Relaxed structures from a DFT study of C on O's site next to N on O's site in HfO2 (Pca21)

They can include metastable forms and reference structures, such as a clean host or a free molecule. Learned potentials proposed many of the starting structures, and made any amorphous part.

A periodic cell (CHf48NO94, charge +3), relaxed in HSE06:
144
Lattice="-5.245 -10.0681 5.0615 -5.245 5.0341 -10.1229 5.245 -5.0341 -10.1229" pbc="T T T"
Hf -0.12 -1.098 -17.856
O -1.402 -4.492 -16.389
O -1.364 -0.041 -16.425
N -2.928 -2.88 -15.879
C -1.71 -3.243 -15.81
Hf -2.487 -6.273 -15.115
Hf 0.349 -3.96 -15.039
Hf -2.545 -0.973 -14.992
O -3.839 -5.205 -13.929
O -1.196 -4.879 -13.898
O -1.218 0.234 -13.89
O -3.876 -0.098 -13.827
O -4.487 -2.809 -13.462
O -4.528 -7.897 -13.398
O -1.931 -7.217 -13.368
O 0.729 -2.851 -13.341
O -1.909 -2.113 -13.309
Hf -2.8 -8.903 -12.648
Hf -5.427 -6.238 -12.642
Hf -0.169 -6.221 -12.603
Hf -2.782 -3.845 -12.635
Hf 2.494 -3.843 -12.588
Hf -0.163 -1.154 -12.598
Hf -2.799 1.259 -12.561
O -4.053 -10.28 -11.408
O -1.42 -9.881 -11.393
O -4.027 -5.235 -11.404
O 1.217 -5.224 -11.356
O -1.409 -4.84 -11.37
O 3.848 -4.843 -11.367
O -1.404 0.199 -11.367
O -4.047 -0.175 -11.347
O -5.974 -7.265 -10.87
O -3.342 -2.857 -10.864
O -5.959 -2.201 -10.852
O -3.326 -7.91 -10.846
O -0.721 -7.211 -10.844
O 1.926 -2.864 -10.814
O -0.691 -2.161 -10.806
O -3.347 2.19 -10.791
Hf 0.127 -8.922 -10.174
Hf -2.45 -11.229 -10.112
Hf -5.047 -8.893 -10.105
Hf -2.455 -6.21 -10.109
Hf 2.779 -6.219 -10.117
Hf -5.074 -3.894 -10.143
Hf 0.172 -3.856 -10.089
Hf -2.456 -1.174 -10.114
Hf -5.1 1.181 -10.097
O -3.849 -10.261 -8.854
O -1.231 -9.872 -8.863
O -3.835 -5.216 -8.866
O -6.457 -4.846 -8.871
O 4.024 -4.811 -8.864
O 1.414 -5.237 -8.812
O -1.215 -4.845 -8.845
O -3.842 -0.183 -8.837
O -6.481 0.154 -8.826
O -1.227 0.202 -8.849
O -1.914 -12.242 -8.321
O -4.525 -7.884 -8.324
O 0.704 -7.901 -8.327
O -7.163 -7.171 -8.282
O -1.906 -7.197 -8.297
O 3.369 -7.224 -8.337
O -4.525 -2.869 -8.339
O 0.722 -2.881 -8.268
O -7.148 -2.167 -8.306
O -1.919 -2.174 -8.308
O -4.571 2.164 -8.276
Hf 2.373 -8.93 -7.82
Hf -0.18 -11.248 -7.602
Hf -2.79 -8.884 -7.582
Hf -5.398 -6.192 -7.59
Hf -0.173 -6.197 -7.577
Hf -8.035 -3.868 -7.614
Hf -2.772 -3.878 -7.586
Hf 2.45 -3.867 -7.555
Hf -5.35 -1.241 -7.63
Hf -0.177 -1.167 -7.601
Hf -2.799 1.179 -7.592
O 1.268 -10.214 -6.382
O -4.018 -10.244 -6.311
O -1.398 -9.883 -6.326
O -9.255 -5.213 -6.337
O -4.022 -5.211 -6.332
O 1.207 -5.241 -6.258
O -1.401 -4.858 -6.311
O -6.622 -4.793 -6.331
O -4.007 -0.214 -6.304
O -1.42 0.202 -6.314
O -0.7 -12.224 -5.793
O -3.314 -7.891 -5.777
O -5.955 -7.195 -5.788
O -0.622 -7.231 -5.778
O -8.567 -2.866 -5.777
O -3.346 -2.853 -5.797
O -0.702 -2.166 -5.785
O -5.962 -2.037 -5.786
O -3.473 2.246 -5.796
O 1.948 -2.921 -5.733
Hf 0.168 -13.908 -5.092
Hf -7.667 -6.181 -5.075
Hf -5.067 -3.837 -5.064
Hf -2.419 -1.202 -5.053
Hf -2.461 -11.24 -5.047
Hf 0.138 -8.95 -5.048
Hf -5.075 -8.883 -5.047
Hf -2.443 -6.216 -5.043
Hf 0.14 -3.83 -5.025
O -3.843 -10.259 -3.791
O -1.204 -9.887 -3.801
O -9.104 -5.225 -3.821
O -3.846 -5.208 -3.829
O -1.217 -4.858 -3.775
O -6.473 -4.834 -3.802
O -1.212 0.187 -3.78
O -3.791 -0.202 -3.741
O -4.54 -7.895 -3.251
O -7.186 -7.194 -3.258
O -1.907 -2.191 -3.253
O -1.925 -12.249 -3.241
O -1.909 -7.221 -3.243
O -4.546 -2.855 -3.248
O 0.708 -2.823 -3.235
Hf -2.805 -8.904 -2.519
Hf -5.431 -6.22 -2.543
Hf -0.178 -6.217 -2.499
Hf -2.797 -3.873 -2.527
Hf -0.169 -1.162 -2.517
O -4.036 -10.28 -1.262
O -1.408 -9.906 -1.271
O -4.048 -5.233 -1.306
O -1.423 -4.856 -1.243
O -3.347 -7.917 -0.726
O -5.997 -7.223 -0.732
O -3.336 -2.889 -0.69
O -0.709 -2.16 -0.706
Hf -2.464 -11.25 0.011
Hf -5.089 -8.906 0.006
Hf -2.454 -6.257 -0.024
O -3.896 -5.275 1.181
O -3.837 -10.251 1.255
O -4.538 -7.9 1.819

A periodic cell (CHf48NO94, charge +1), relaxed in HSE06:
144
Lattice="-5.245 -10.0681 5.0615 -5.245 5.0341 -10.1229 5.245 -5.0341 -10.1229" pbc="T T T"
Hf -0.191 -1.16 -17.639
O -1.388 -4.822 -16.449
O -1.488 0.206 -16.418
O -0.662 -2.138 -15.856
Hf -2.441 -6.185 -15.199
Hf 0.194 -3.882 -15.178
Hf -2.494 -1.17 -15.171
O -3.838 -5.214 -13.933
O -1.206 -4.853 -13.916
O -3.854 -0.185 -13.903
O -1.274 0.14 -13.854
O -4.519 -7.858 -13.367
O -1.904 -7.199 -13.398
O -4.554 -2.865 -13.375
O 0.719 -2.854 -13.372
O -1.955 -2.21 -13.378
Hf -5.429 -6.166 -12.694
Hf -2.746 -8.792 -12.596
Hf -0.155 -6.204 -12.648
Hf -2.813 -3.884 -12.639
Hf 2.454 -3.881 -12.63
Hf -0.261 -1.262 -12.616
Hf -2.819 1.181 -12.624
O -1.409 -9.923 -11.396
O -4.037 -5.222 -11.394
O 1.21 -5.235 -11.372
O -1.411 -4.864 -11.385
O 3.83 -4.842 -11.361
O -4.038 -0.174 -11.373
O -1.423 0.176 -11.364
O -3.41 -7.899 -10.851
O -0.757 -7.255 -10.886
O -6.001 -7.098 -10.925
O -3.336 -2.866 -10.84
O 1.901 -2.869 -10.836
O -0.732 -2.19 -10.842
O -5.931 -2.145 -10.819
O -3.332 2.193 -10.826
C -4.082 -10.378 -10.643
Hf -2.24 -11.422 -10.117
Hf 0.182 -8.899 -10.123
Hf -2.472 -6.22 -10.124
Hf 2.801 -6.207 -10.095
Hf -5.085 -3.856 -10.123
Hf 0.165 -3.88 -10.106
Hf -2.483 -1.172 -10.1
Hf -5.08 1.186 -10.094
Hf -5.335 -8.706 -9.96
N -3.855 -10.221 -9.357
O -1.168 -9.913 -8.853
O -3.853 -5.237 -8.856
O -1.227 -4.863 -8.86
O -6.479 -4.846 -8.855
O -6.462 0.196 -8.851
O -1.215 0.192 -8.863
O 1.406 -5.22 -8.846
O 4.037 -4.837 -8.823
O -3.846 -0.181 -8.848
O -7.079 -7.298 -8.436
O 0.723 -7.885 -8.325
O -1.907 -7.231 -8.336
O 3.364 -7.184 -8.273
O -4.543 -2.87 -8.306
O 0.684 -2.87 -8.315
O -7.164 -2.17 -8.299
O -1.928 -2.173 -8.311
O -4.532 2.192 -8.267
O -1.883 -12.261 -8.231
O -4.531 -7.88 -8.22
Hf -2.777 -8.913 -7.652
Hf -0.127 -11.246 -7.564
Hf 2.46 -8.892 -7.6
Hf -5.436 -6.171 -7.559
Hf -0.171 -6.206 -7.583
Hf -2.799 -3.865 -7.586
Hf -8.04 -3.842 -7.56
Hf 2.434 -3.834 -7.586
Hf -5.413 -1.178 -7.592
Hf -0.184 -1.176 -7.607
Hf -2.777 1.158 -7.581
O -4.024 -10.275 -6.501
O -1.4 -9.873 -6.352
O 1.239 -10.242 -6.327
O -4.039 -5.225 -6.32
O 1.183 -5.211 -6.315
O -6.67 -4.857 -6.316
O -1.425 -4.857 -6.329
O -4.022 -0.23 -6.325
O -1.382 0.163 -6.329
O -9.285 -5.218 -6.231
O -0.683 -12.229 -5.751
O -3.303 -7.932 -5.81
O 1.923 -7.888 -5.795
O -5.983 -7.202 -5.771
O -0.703 -7.2 -5.783
O -3.32 -2.872 -5.772
O -8.574 -2.847 -5.771
O 1.907 -2.844 -5.78
O -5.956 -2.17 -5.787
O -0.709 -2.177 -5.788
O -3.248 2.042 -5.723
Hf -2.451 -11.245 -5.097
Hf -5.07 -8.902 -5.114
Hf 0.17 -8.877 -5.066
Hf -2.458 -6.223 -5.062
Hf -5.069 -3.845 -5.053
Hf -2.441 -1.18 -5.055
Hf 0.17 -13.899 -4.997
Hf -7.71 -6.197 -4.987
Hf 0.159 -3.849 -5.049
O -3.858 -10.266 -3.871
O -1.236 -9.86 -3.83
O -3.829 -5.217 -3.8
O -6.447 -4.835 -3.8
O -1.219 -4.841 -3.795
O -3.837 -0.197 -3.784
O -1.204 0.184 -3.784
O -9.068 -5.206 -3.58
O -1.925 -12.228 -3.284
O -4.522 -7.89 -3.319
O -7.149 -7.208 -3.216
O -1.916 -7.193 -3.246
O -4.534 -2.86 -3.248
O 0.713 -2.85 -3.23
O -1.904 -2.166 -3.235
Hf -2.799 -8.885 -2.569
Hf -5.381 -6.202 -2.569
Hf -0.174 -6.202 -2.519
Hf -2.782 -3.857 -2.524
Hf -0.172 -1.17 -2.488
O -4.011 -10.271 -1.294
O -1.402 -9.818 -1.292
O -4.025 -5.223 -1.27
O -1.409 -4.838 -1.259
O -5.821 -7.28 -0.783
O -3.29 -7.925 -0.727
O -3.328 -2.854 -0.707
O -0.712 -2.17 -0.696
Hf -2.466 -11.196 -0.029
Hf -5.03 -8.95 0.01
Hf -2.45 -6.222 -0.001
O -3.827 -10.276 1.307
O -3.821 -5.225 1.266
O -4.524 -7.903 1.804

A periodic cell (CHf48NO94, net moment 1 μB), relaxed in HSE06:
144
Lattice="-5.245 -10.0681 5.0615 -5.245 5.0341 -10.1229 5.245 -5.0341 -10.1229" pbc="T T T"
Hf -0.162 -1.15 -17.591
O -1.403 -4.853 -16.442
O -1.494 0.194 -16.423
O -0.731 -2.196 -15.849
Hf -2.447 -6.212 -15.167
Hf 0.187 -3.886 -15.173
Hf -2.508 -1.176 -15.18
O -3.844 -5.212 -13.928
O -1.216 -4.865 -13.911
O -3.874 -0.187 -13.909
O -1.317 0.18 -13.888
O -4.535 -7.865 -13.355
O -4.555 -2.863 -13.377
O 0.695 -2.898 -13.351
O -1.957 -2.185 -13.375
O -1.921 -7.225 -13.348
Hf -5.43 -6.164 -12.69
Hf -0.222 -1.213 -12.714
Hf -0.168 -6.22 -12.639
Hf -2.809 -3.869 -12.644
Hf 2.447 -3.883 -12.637
Hf -2.822 1.186 -12.636
Hf -2.804 -8.854 -12.513
O -1.332 -9.89 -11.395
O -4.041 -5.199 -11.396
O 1.211 -5.232 -11.374
O -1.407 -4.842 -11.386
O 3.833 -4.844 -11.361
O -4.025 -0.174 -11.38
O -1.398 0.193 -11.397
O -6.004 -7.097 -10.92
O -0.704 -2.164 -10.866
C -4.047 -10.335 -10.814
O -3.393 -7.827 -10.814
O -0.723 -7.22 -10.841
O -3.328 -2.857 -10.837
O 1.919 -2.875 -10.832
O -5.929 -2.143 -10.823
O -3.325 2.187 -10.817
Hf -2.262 -11.378 -10.137
Hf 0.203 -8.896 -10.13
Hf -2.457 -6.186 -10.117
Hf 2.809 -6.207 -10.08
Hf 0.166 -3.855 -10.126
Hf -5.084 -3.849 -10.123
Hf -2.451 -1.162 -10.129
Hf -5.069 1.186 -10.088
Hf -5.303 -8.737 -10.01
N -3.922 -10.271 -9.378
O -1.172 -9.91 -8.867
O -3.851 -5.229 -8.852
O -6.476 -4.841 -8.861
O -1.218 -4.841 -8.854
O -3.837 -0.186 -8.854
O -1.212 0.2 -8.877
O 1.406 -5.217 -8.848
O 4.039 -4.837 -8.815
O -6.456 0.19 -8.849
O -7.118 -7.252 -8.396
O 0.717 -7.891 -8.315
O -1.917 -7.217 -8.32
O 3.353 -7.191 -8.267
O -4.546 -2.87 -8.3
O 0.689 -2.862 -8.318
O -7.165 -2.175 -8.301
O -1.924 -2.168 -8.324
O -4.535 2.184 -8.256
O -1.902 -12.248 -8.239
O -4.562 -7.902 -8.231
Hf -2.794 -8.933 -7.719
Hf -0.136 -11.245 -7.568
Hf 2.466 -8.892 -7.587
Hf -5.438 -6.18 -7.564
Hf -0.174 -6.207 -7.59
Hf -2.798 -3.855 -7.584
Hf -8.044 -3.846 -7.565
Hf 2.436 -3.834 -7.594
Hf -5.416 -1.179 -7.586
Hf -0.185 -1.171 -7.619
Hf -2.785 1.163 -7.581
O -4.01 -10.279 -6.517
O -1.406 -9.868 -6.369
O 1.229 -10.255 -6.322
O -4.043 -5.223 -6.321
O 1.177 -5.208 -6.321
O -6.67 -4.854 -6.321
O -1.43 -4.857 -6.328
O -4.024 -0.23 -6.327
O -1.385 0.165 -6.335
O -9.283 -5.221 -6.245
O -0.681 -12.229 -5.752
O -3.31 -7.93 -5.829
O 1.899 -7.896 -5.794
O -5.976 -7.195 -5.765
O -0.703 -7.194 -5.778
O -8.577 -2.857 -5.772
O -3.321 -2.871 -5.769
O 1.908 -2.846 -5.776
O -5.955 -2.178 -5.771
O -0.711 -2.177 -5.799
O -3.258 2.046 -5.714
Hf -2.448 -11.241 -5.11
Hf -5.059 -8.903 -5.137
Hf 0.162 -8.884 -5.076
Hf -2.464 -6.235 -5.075
Hf 0.152 -3.85 -5.055
Hf -2.445 -1.177 -5.058
Hf 0.171 -13.91 -4.993
Hf -7.706 -6.192 -4.99
Hf -5.076 -3.856 -5.044
O -3.856 -10.265 -3.881
O -1.24 -9.86 -3.834
O -3.824 -5.221 -3.802
O -6.443 -4.856 -3.802
O -1.225 -4.839 -3.797
O -3.84 -0.218 -3.785
O -1.209 0.187 -3.788
O -9.073 -5.211 -3.617
O -1.93 -12.222 -3.283
O -4.518 -7.893 -3.325
O -7.152 -7.203 -3.206
O -1.916 -7.194 -3.248
O -4.534 -2.874 -3.234
O 0.703 -2.849 -3.235
O -1.903 -2.167 -3.241
Hf -2.801 -8.886 -2.573
Hf -5.371 -6.202 -2.571
Hf -0.172 -6.198 -2.526
Hf -2.773 -3.862 -2.528
Hf -0.175 -1.167 -2.49
O -4.015 -10.268 -1.3
O -1.406 -9.815 -1.293
O -3.992 -5.236 -1.272
O -1.393 -4.835 -1.258
O -5.83 -7.274 -0.787
O -3.291 -7.924 -0.727
O -3.313 -2.857 -0.708
O -0.704 -2.17 -0.697
Hf -2.467 -11.198 -0.026
Hf -5.039 -8.94 0.003
Hf -2.444 -6.219 -0.003
O -3.836 -10.269 1.296
O -3.819 -5.223 1.266
O -4.531 -7.901 1.802

A periodic cell (CHf48NO94, charge +3), relaxed in DD-r2SCAN (21.2% exact exchange):
144
Lattice="-5.2256 -10.0338 5.043 -5.2256 5.0169 -10.086 5.2256 -5.0169 -10.086" pbc="T T T"
Hf -0.12 -1.098 -17.79
O -1.353 -0.037 -16.363
O -1.389 -4.477 -16.334
C -1.707 -3.223 -15.754
N -2.925 -2.877 -15.812
Hf -2.479 -6.248 -15.066
Hf 0.346 -3.952 -14.987
Hf -2.536 -0.97 -14.94
O -3.832 -5.195 -13.879
O -1.2 -4.856 -13.85
O -3.868 -0.105 -13.78
O -1.221 0.239 -13.839
O -4.475 -2.809 -13.4
O -4.518 -7.88 -13.336
O -1.93 -7.185 -13.309
O 0.72 -2.851 -13.284
O -1.907 -2.102 -13.251
Hf -2.788 -8.874 -12.604
Hf -5.405 -6.214 -12.597
Hf -0.169 -6.2 -12.559
Hf -2.771 -3.837 -12.588
Hf -0.16 -1.15 -12.552
Hf 2.485 -3.834 -12.544
Hf -2.787 1.25 -12.517
O -4.032 -10.253 -11.367
O -1.407 -9.845 -11.354
O -4.004 -5.224 -11.362
O 1.22 -5.213 -11.317
O -1.395 -4.82 -11.329
O 3.842 -4.822 -11.326
O -4.022 -0.182 -11.309
O -1.39 0.201 -11.326
O -3.306 -7.893 -10.794
O -5.945 -7.234 -10.82
O -0.711 -7.181 -10.793
O -3.322 -2.857 -10.812
O 1.926 -2.862 -10.765
O -5.93 -2.186 -10.8
O -0.681 -2.149 -10.755
O -3.326 2.173 -10.741
Hf -2.442 -11.19 -10.077
Hf -5.03 -8.866 -10.07
Hf 0.127 -8.894 -10.137
Hf -2.446 -6.189 -10.072
Hf 2.769 -6.197 -10.08
Hf -5.055 -3.883 -10.105
Hf 0.172 -3.847 -10.053
Hf -2.447 -1.169 -10.078
Hf -5.08 1.173 -10.063
O -3.843 -10.234 -8.823
O -1.234 -9.834 -8.833
O -3.827 -5.204 -8.834
O 1.404 -5.225 -8.783
O -6.44 -4.825 -8.839
O -1.216 -4.825 -8.814
O 4.003 -4.792 -8.83
O -3.833 -0.188 -8.806
O -6.462 0.156 -8.798
O -1.228 0.205 -8.817
O -1.914 -12.194 -8.279
O -4.515 -7.866 -8.283
O 0.694 -7.884 -8.285
O -1.905 -7.166 -8.255
O 3.35 -7.196 -8.296
O -4.515 -2.867 -8.294
O -7.13 -2.151 -8.261
O -1.917 -2.161 -8.266
O -7.142 -7.14 -8.24
O 0.714 -2.88 -8.227
O -4.559 2.148 -8.235
Hf 2.365 -8.905 -7.792
Hf -0.178 -11.21 -7.575
Hf -2.779 -8.857 -7.555
Hf -5.376 -6.17 -7.562
Hf -0.172 -6.176 -7.55
Hf -8.004 -3.859 -7.586
Hf -2.762 -3.866 -7.558
Hf -5.333 -1.234 -7.601
Hf -0.174 -1.163 -7.573
Hf -2.786 1.172 -7.566
Hf 2.443 -3.857 -7.528
O 1.274 -10.19 -6.359
O -3.995 -10.216 -6.29
O -1.384 -9.845 -6.305
O -9.213 -5.202 -6.314
O -3.999 -5.2 -6.308
O -6.59 -4.774 -6.31
O -1.389 -4.835 -6.289
O -3.985 -0.218 -6.283
O -1.407 0.205 -6.293
O 1.209 -5.228 -6.239
O -0.689 -12.175 -5.758
O -5.925 -7.165 -5.756
O -3.326 -2.852 -5.763
O -0.691 -2.151 -5.752
O -5.932 -2.025 -5.753
O -3.452 2.23 -5.766
O -3.294 -7.874 -5.744
O -0.616 -7.199 -5.745
O -8.527 -2.866 -5.743
O 1.949 -2.921 -5.7
Hf 0.167 -13.864 -5.072
Hf -7.639 -6.16 -5.058
Hf -2.451 -11.201 -5.03
Hf -5.055 -8.856 -5.029
Hf 0.138 -8.921 -5.031
Hf -2.435 -6.194 -5.026
Hf -5.049 -3.827 -5.045
Hf 0.139 -3.82 -5.008
Hf -2.41 -1.197 -5.035
O -3.834 -10.231 -3.779
O -1.206 -9.848 -3.789
O -9.074 -5.212 -3.81
O -3.838 -5.198 -3.814
O -6.455 -4.813 -3.79
O -1.219 -4.837 -3.763
O -1.216 0.192 -3.768
O -3.786 -0.21 -3.73
O -1.923 -12.201 -3.219
O -4.528 -7.878 -3.227
O -7.165 -7.163 -3.235
O -1.908 -7.189 -3.219
O -4.535 -2.855 -3.222
O 0.7 -2.824 -3.211
O -1.906 -2.176 -3.228
Hf -2.792 -8.877 -2.511
Hf -5.408 -6.198 -2.535
Hf -0.177 -6.195 -2.49
Hf -2.785 -3.863 -2.518
Hf -0.167 -1.157 -2.508
O -4.013 -10.252 -1.259
O -1.395 -9.868 -1.268
O -4.023 -5.224 -1.3
O -1.409 -4.835 -1.24
O -3.326 -7.901 -0.71
O -5.967 -7.192 -0.717
O -3.316 -2.889 -0.672
O -0.698 -2.145 -0.69
Hf -2.454 -11.211 0.01
Hf -5.07 -8.878 0.005
Hf -2.445 -6.235 -0.025
O -3.831 -10.224 1.249
O -3.888 -5.264 1.178
O -4.528 -7.883 1.825

A periodic cell (CHf48NO94, charge +1), relaxed in DD-r2SCAN (21.2% exact exchange):
144
Lattice="-5.2256 -10.0338 5.043 -5.2256 5.0169 -10.086 5.2256 -5.0169 -10.086" pbc="T T T"
Hf -0.194 -1.157 -17.578
O -1.375 -4.803 -16.391
O -1.476 0.209 -16.361
O -0.656 -2.127 -15.791
Hf -2.432 -6.164 -15.144
Hf 0.193 -3.873 -15.124
Hf -2.487 -1.166 -15.118
O -3.83 -5.202 -13.884
O -1.208 -4.833 -13.868
O -3.848 -0.192 -13.855
O -1.281 0.145 -13.809
O -4.509 -7.841 -13.306
O -1.904 -7.169 -13.337
O -4.542 -2.864 -13.315
O 0.71 -2.856 -13.312
O -1.951 -2.195 -13.32
Hf -0.154 -6.183 -12.604
Hf -5.409 -6.145 -12.649
Hf -2.799 -3.873 -12.596
Hf 2.446 -3.872 -12.586
Hf -0.252 -1.249 -12.582
Hf -2.808 1.174 -12.58
Hf -2.735 -8.767 -12.55
O -1.397 -9.887 -11.351
O -4.013 -5.212 -11.355
O 1.213 -5.225 -11.333
O -1.397 -4.843 -11.345
O 3.825 -4.821 -11.321
O -4.014 -0.181 -11.334
O -1.407 0.182 -11.329
O -5.97 -7.067 -10.875
O -3.392 -7.884 -10.797
O -0.748 -7.225 -10.836
O -3.315 -2.865 -10.79
O 1.904 -2.87 -10.785
O -0.718 -2.173 -10.798
O -5.902 -2.132 -10.768
O -3.313 2.177 -10.776
C -4.066 -10.349 -10.6
Hf -2.23 -11.384 -10.075
Hf 0.181 -8.873 -10.087
Hf -2.463 -6.198 -10.089
Hf 2.789 -6.184 -10.06
Hf 0.164 -3.866 -10.073
Hf -5.066 -3.847 -10.088
Hf -2.47 -1.167 -10.069
Hf -5.061 1.177 -10.059
Hf -5.315 -8.679 -9.927
N -3.855 -10.209 -9.309
O -1.17 -9.876 -8.82
O -3.845 -5.227 -8.825
O 1.393 -5.21 -8.817
O -6.461 -4.825 -8.824
O -1.23 -4.842 -8.831
O 4.015 -4.818 -8.793
O -3.837 -0.188 -8.819
O -6.444 0.198 -8.821
O -1.217 0.196 -8.835
O -7.058 -7.266 -8.394
O 0.714 -7.867 -8.283
O -1.905 -7.2 -8.294
O -4.532 -2.871 -8.265
O 0.676 -2.869 -8.275
O -7.144 -2.157 -8.257
O -1.925 -2.16 -8.273
O -1.88 -12.214 -8.187
O -4.52 -7.867 -8.178
O 3.344 -7.155 -8.234
O -4.521 2.175 -8.226
Hf -2.762 -8.885 -7.622
Hf 2.452 -8.866 -7.573
Hf -0.169 -6.184 -7.558
Hf -2.787 -3.855 -7.56
Hf 2.426 -3.824 -7.561
Hf -5.391 -1.174 -7.566
Hf -0.181 -1.171 -7.582
Hf -2.767 1.15 -7.555
Hf -0.124 -11.209 -7.535
Hf -5.414 -6.152 -7.533
Hf -8.009 -3.834 -7.533
O -3.997 -10.249 -6.474
O 1.243 -10.215 -6.306
O -1.385 -9.835 -6.329
O -4.015 -5.214 -6.298
O 1.186 -5.2 -6.295
O -6.636 -4.837 -6.292
O -1.411 -4.835 -6.308
O -3.999 -0.235 -6.305
O -1.369 0.167 -6.309
O -9.242 -5.207 -6.21
O -3.283 -7.912 -5.777
O 1.922 -7.87 -5.764
O -0.694 -7.169 -5.752
O -5.926 -2.157 -5.754
O -0.699 -2.163 -5.758
O -0.672 -12.181 -5.717
O -5.954 -7.17 -5.736
O -3.301 -2.87 -5.741
O -8.536 -2.846 -5.738
O 1.908 -2.842 -5.749
O -3.23 2.028 -5.69
Hf -2.443 -11.206 -5.08
Hf -5.051 -8.875 -5.096
Hf 0.17 -13.856 -4.98
Hf 0.17 -8.85 -5.049
Hf -7.681 -6.176 -4.968
Hf -2.448 -6.2 -5.045
Hf -5.05 -3.836 -5.035
Hf 0.158 -3.839 -5.033
Hf -2.432 -1.176 -5.038
O -3.85 -10.239 -3.857
O -1.238 -9.822 -3.817
O -3.822 -5.206 -3.788
O -6.431 -4.813 -3.783
O -1.222 -4.821 -3.783
O -3.83 -0.205 -3.773
O -1.207 0.187 -3.772
O -9.041 -5.195 -3.57
O -1.925 -12.181 -3.261
O -4.511 -7.872 -3.295
O -7.129 -7.178 -3.192
O -1.915 -7.163 -3.223
O -4.523 -2.86 -3.225
O 0.704 -2.848 -3.208
O -1.903 -2.153 -3.212
Hf -2.787 -8.858 -2.561
Hf -5.36 -6.182 -2.559
Hf -0.173 -6.181 -2.511
Hf -2.77 -3.847 -2.516
Hf -0.17 -1.165 -2.479
O -3.989 -10.242 -1.291
O -1.389 -9.78 -1.289
O -4.002 -5.212 -1.266
O -1.395 -4.818 -1.256
O -5.791 -7.25 -0.769
O -3.27 -7.907 -0.712
O -3.31 -2.853 -0.694
O -0.703 -2.157 -0.682
Hf -2.456 -11.158 -0.029
Hf -5.012 -8.924 0.009
Hf -2.441 -6.201 -0.002
O -3.819 -10.249 1.301
O -3.814 -5.215 1.26
O -4.513 -7.886 1.809
